First-principles data

Formula, System, Theory, Remark, Most stable charge state for E_F at the valence band maximum of monolayer WSe2 [e], Stable charge state with the Fermi level at the conduction band minimum of monolayer WSe2 [e]
W vacancy near the amorphous HfO2/monolayer WSe2 interface, "3.2 Å into monolayer WSe2 from interface 1, site bonded to 6 Se", HSE06+D3(BJ), one site in one model; shallow levels aren't counted; the carrier is trapped on other atoms nearby; the defect moves or rebonds away from this site; a broken-symmetry spin state, 2, -4